Simulation summary

When a Ga vacancy near the interface of Al2O3 on Ga-terminated GaAs(001) (6.1 Å into the GaAs from interface 1, the upper cation-terminated (001) face of GaAs against Al2O3, at a site bonded to 4 As) is calculated with HISS (remark: one site in one model; not converged with the cell's size; the same calculation in HSE06 missed its lab check), the -2/-3 CTL relative to the GaAs VBM is 0.87 eV.